Simulation summary

[SCAN+rVV10] Ca2Pt3PdSi4 (C222, orthorhombic), neutral Pd-on-Pt antisite (4-fold site), supercell of 30 atoms: DOS within ~0.4 eV of EF = 0.396 states/eV per atom
[DFT-r2SCAN] MgLa7 (Fm-3m, cubic), neutral La-on-Mg antisite, supercell of 32 atoms: DOS within ~0.4 eV of EF = 1.336 states/eV per atom
[LDA (VWN)] ZrZnGa2 (P4/mmm), neutral Zr vacancy, 32-atom cell: DOS within ~0.4 eV of EF = 0.322 states/eV per atom
[DFT-PBEsol] Pt4CuSe8 (R-3m, rhombohedral), P replacing Se (3-fold site), 1 in every 16 substituted: DOS within ~0.4 eV of EF = 0.279 states/eV per atom
[OFR2] Ta5Ti3C8 (C222, orthorhombic), neutral Ti-on-Ta antisite (site 2 of 4), supercell of 32 atoms: DOS within ~0.4 eV of EF = 0.298 states/eV per atom
[DFT-HSE06] Nb3Mo3CN5 (P3m1): DOS within ~0.4 eV of EF = 0.336 states/eV per atom
[DFT-r2SCAN] LaYSc6 (P-6m2, hexagonal), Zr replacing Sc (site 2 of 2), Zr doping level: 8.33%: DOS within ~0.4 eV of EF = 1.563 states/eV per atom
[HSEsol] In4Ga2N5As (P1, triclinic): DOS within ~0.4 eV of EF = 0.056 states/eV per atom
[BEEF-vdW] Sn14SiC (I-42m, tetragonal): DOS within ~0.4 eV of EF = 0.192 states/eV per atom
[r²SCAN+SOC] La3Ga (P63/mmc, hexagonal), Si replacing Ga, 1 in every 6 substituted: DOS within ~0.4 eV of EF = 0.969 states/eV per atom
[vdW-DF2] Mg14ZnSi (P-6m2, hexagonal): DOS within ~0.4 eV of EF = 0.407 states/eV per atom
[DFT-r2SCAN] Ag2SnGeTe4 (Fmm2, orthorhombic), neutral Ag-on-Ge antisite, supercell of 32 atoms: DOS within ~0.4 eV of EF = 0.299 states/eV per atom
[WC] Ba2Pd3In (R-3m): DOS within ~0.4 eV of EF = 0.595 states/eV per atom
[DFT-r2SCAN] CuLi4 (I4/m, tetragonal): DOS within ~0.4 eV of EF = 0.362 states/eV per atom
[DFT-HSE06] SrHfCu4Al2 (P-6m2, hexagonal), Zn replacing Cu (7-fold site), 1 in every 16 substituted: DOS within ~0.4 eV of EF = 0.328 states/eV per atom
[DFT-HSE06] ScTa2Fe9 (C2/m, monoclinic), Pb replacing Ta, 1 in every 6 substituted: DOS within ~0.4 eV of EF = 0.458 states/eV per atom, spin polarization near EF = -16.09 %, total spin magnetic moment of the cell = 64.72 μ_B, largest local magnetic moment (spin contribution) = 3.019 μ_B
[DFT-r2SCAN] Zr4Co7Ge6 (Im-3m, cubic), Sb replacing Ge, 1 in every 12 substituted: DOS within ~0.4 eV of EF = 0.571 states/eV per atom
[N12] Fe2CoPt (I-4m2, tetragonal), neutral Co-on-Pt antisite, supercell of 36 atoms: DOS within ~0.4 eV of EF = 1.071 states/eV per atom, spin polarization near EF = -54.68 %, total spin magnetic moment of the cell = 66.89 μ_B, largest local magnetic moment (spin contribution) = 2.694 μ_B
[DFT-r2SCAN] CrAg3S4 (I-42m, tetragonal), As replacing S, 1 in every 16 substituted: DOS within ~0.4 eV of EF = 0.407 states/eV per atom, spin polarization near EF = 46.61 %, total spin magnetic moment of the cell = 3.751 μ_B, largest local magnetic moment (spin contribution) = 1.765 μ_B
[HSE06+D3(BJ)] 1T-PdS2 (P-3m1): DOS within ~0.4 eV of EF = 0.220 states/eV per atom
[r²SCAN+D3(BJ)] Hf8C3N3S2 (P-3m1): DOS within ~0.4 eV of EF = 0.272 states/eV per atom
[optPBE-vdW] LaPd (Pnma, orthorhombic), Au replacing Pd, 1 in every 16 substituted: DOS within ~0.4 eV of EF = 0.778 states/eV per atom
[HISS] Ti3Co5B2 (P4/mbm, tetragonal), neutral B vacancy, supercell of 40 atoms: DOS within ~0.4 eV of EF = 0.259 states/eV per atom
[N12] Au6ZnGa (C2/m), neutral Au vacancy (next to 8 Au, 2 Ga and 2 Zn), 32-atom cell (remark: doubtful): DOS within ~0.4 eV of EF = 0.274 states/eV per atom
[r²SCAN+rVV10] Nb3WS8 (Cm, monoclinic), vanadium replacing Nb (site 2 of 3), 1 in every 9 substituted: DOS within ~0.4 eV of EF = 0.428 states/eV per atom, spin polarization near EF = -5.32 %, largest local magnetic moment (spin contribution) = 1.479 μ_B
[AM05] V7Ge (Pm-3, cubic), Sn replacing Ge, 1 in every 4 substituted: DOS within ~0.4 eV of EF = 1.082 states/eV per atom
[DFT-HSE06] Ag3GeTe4 (Pmn21, orthorhombic): DOS within ~0.4 eV of EF = 0.384 states/eV per atom
[DFT-HSE06] Ba2Sr2Cu (P4/mmm), neutral Sr interstitial, 30-atom cell (remark: doubtful: the cell, or its vacuum, may be too small for this result): DOS within ~0.4 eV of EF = 1.047 states/eV per atom
[r²SCAN+rVV10] TaSn2S3Se3 (P3m1, trigonal), Br replacing Se (site 1 of 3), Br doping level: 8.33%: DOS within ~0.4 eV of EF = 0.329 states/eV per atom
[mBEEF] Ti3VAl2C2 (P-3m1, trigonal), Ta replacing Ti (site 3 of 3), Ta doping level: 16.7%: DOS within ~0.4 eV of EF = 0.403 states/eV per atom
[WC] RhPtSi (F-43m, cubic), neutral Si vacancy, supercell of 48 atoms: DOS within ~0.4 eV of EF = 0.445 states/eV per atom
[DFT-PBEsol] PtZn3 (Pm-3m, cubic): DOS within ~0.4 eV of EF = 0.292 states/eV per atom